When Pd2In3 [P-3m1] is calculated with r²SCAN+rVV10, the shear elastic modulus is 46 GPa and the Young's modulus is 121 GPa.

When Ho2RuIr3 [P6_3/mmc] is calculated with r2SCAN, the shear elastic modulus is 80 GPa and the Young's modulus is 212 GPa.

We ran r²SCAN+rVV10 on In2GeTe [I-42d] and found that its shear elastic modulus is 21 GPa and its Young's modulus is 54 GPa.

When Sc2BiO [P4/nmm] is calculated with r2SCAN, the shear elastic modulus is 38 GPa and the Young's modulus is 100 GPa.

We ran r2SCAN on Ni2TaGa [Fm-3m] and found that its shear elastic modulus is 52 GPa and its Young's modulus is 144 GPa.

When Ni7Ir3 [C2/m] is calculated with r2SCAN, the shear elastic modulus is 107 GPa and the Young's modulus is 281 GPa.

When MgHg2Te3 [Imm2] is calculated with r²SCAN+rVV10, the shear elastic modulus is 13 GPa and the Young's modulus is 35 GPa.

We ran r²SCAN+rVV10 on AgGa2AsSe2 [I-4m2] and found that its shear elastic modulus is 23 GPa and its Young's modulus is 62 GPa.